DFT results

When oxygen-site phosphorus in rock-salt MgO is calculated with r2SCAN meta-GGA (remark: the spin is unsure), the local moment on the P atom (charge 0, in its PAW sphere) is 0.35 μB.